Calculated properties

When orthorhombic ordered Si0.5Ge0.25Sn0.25 [#25] is calculated with r2SCAN+SOC, the DOS within ~0.4 eV of E_F is 0.079 states/eV per atom.
When Bi substituting for Ti in TiAl2 [I41/amd] (1 in 8) is calculated with DFT (r2SCAN), the DOS within ~0.4 eV of E_F is 0.491 states/eV per atom.
When Pb substituting for Sn in HfZrSn [P4/nmm] (1 in 8) is calculated with DFT-PBEsol, the DOS within ~0.4 eV of E_F is 0.775 states/eV per atom.
When orthorhombic Al3Ni5 [#65] is calculated with DFT (LDA), the DOS within ~0.4 eV of E_F is 0.449 states/eV per atom.
We ran DFT-PBEsol on Al substituting for Au in Y7Au2Te2 [Imm2] (1 in 6) and found that its DOS within ~0.4 eV of E_F is 0.967 states/eV per atom.
We ran GAM on a neutral vacancy on the Y sublattice (site 2 of 2) in monoclinic Cu4Y3Si2 [#12] (27-atom cell) and found that its DOS within ~0.4 eV of E_F is 0.553 states/eV per atom.
When Pb substituting for Sn in TaNbSn4 [I4/mcm] (1 in 16) is calculated with hybrid DFT (HSE06), the DOS within ~0.4 eV of E_F is 0.436 states/eV per atom.
When a neutral vacancy on the Fe sublattice in hexagonal GaIrFe [#189] (27-atom cell) is calculated with SCAN+rVV10, the DOS within ~0.4 eV of E_F is 0.452 states/eV per atom, the spin polarization near the Fermi level is -13.32 %, the net spin magnetisation per cell is 27.12 Bohr magnetons and the largest local spin magnetic moment μ_spin is 3.212 Bohr magnetons.
We ran WC on Pb substituting for Bi (site 1 of 2) in tetragonal Bi5Ca8S [#82] (1 in 10) and found that its DOS within ~0.4 eV of E_F is 0.369 states/eV per atom.
We ran DFT (r2SCAN) on Fe substituting for Cr in tetragonal CrTiHf2N4 [#119] (1 in 4) (remark: doubtful) and found that its DOS within ~0.4 eV of E_F is 0.359 states/eV per atom, its net spin magnetisation per cell is 12.71 Bohr magnetons and its largest local spin magnetic moment μ_spin is 3.221 Bohr magnetons.
We ran r2SCAN+SOC on Pd substituting for Au in AuCu [Pmma] (1 in 16) and found that its DOS within ~0.4 eV of E_F is 0.273 states/eV per atom.
When monoclinic NbRb2Br2I4 [#12] is calculated with DFT (r2SCAN), the DOS within ~0.4 eV of E_F is 0.741 states/eV per atom.
We ran DFT (r2SCAN) on La substituting for Y (next to 2 Ir and 4 Te) in orthorhombic IrY4Te3 [#65] (1 in 16) and found that its DOS within ~0.4 eV of E_F is 0.588 states/eV per atom.
We ran DFT-PBEsol on a neutral vacancy on the Zn sublattice in orthorhombic ZnCuPd3 [#63] (30-atom cell) and found that its DOS within ~0.4 eV of E_F is 0.744 states/eV per atom.
When a neutral As vacancy (3-fold site) in As3Se2 [R-3m] (35-atom cell) is calculated with MS0, the DOS within ~0.4 eV of E_F is 0.347 states/eV per atom.
When In substituting for Sn in monoclinic Sn2NbS6 [#12] (1 in 12) is calculated with DFT (r2SCAN) (remark: doubtful: the cells may differ in a second way, such as a distortion that only some of them made, so their differences needn't come from the stated change), the DOS within ~0.4 eV of E_F is 0.235 states/eV per atom.
When trigonal Co3Ru2 [#156] is calculated with BEEF-vdW, the DOS within ~0.4 eV of E_F is 1.082 states/eV per atom, the spin polarization near the Fermi level is -24.84 % and the largest local spin magnetic moment μ_spin is 1.666 Bohr magnetons.
When monoclinic Ti11Ca6SbO24 [#8] is calculated with DFT (r2SCAN), the DOS within ~0.4 eV of E_F is 0.382 states/eV per atom.
When As substituting for S (site 2 of 6) in Mo3SnS6Se2 [P3m1] (1 in 18) is calculated with GFN1-xTB (tight binding), the DOS within ~0.4 eV of E_F is 0.318 states/eV per atom.
When rhombohedral Co2RuLa [#160] is calculated with DFT (r2SCAN), the DOS within ~0.4 eV of E_F is 0.807 states/eV per atom, the spin polarization near the Fermi level is -28.32 % and the largest local spin magnetic moment μ_spin is 1.469 Bohr magnetons.
When a neutral vacancy on the Zn sublattice in trigonal ordered Ba0.5Ca0.5ZnGa [#164] (24-atom cell) is calculated with LDA+SOC, the DOS within ~0.4 eV of E_F is 0.560 states/eV per atom.
When a neutral vacancy on the Co sublattice in tetragonal CoIrTa4 [#124] (24-atom cell) is calculated with r2SCAN+rVV10, the DOS within ~0.4 eV of E_F is 0.872 states/eV per atom.
When hexagonal GaRhU [#189] is calculated with DFT-PBEsol, the DOS within ~0.4 eV of E_F is 1.677 states/eV per atom, the spin polarization near the Fermi level is 52.97 % and the largest local spin magnetic moment μ_spin is 1.511 Bohr magnetons.
When gray tin (Sn) is calculated with PBEsol+SOC, the DOS within ~0.4 eV of E_F is 0.095 states/eV per atom.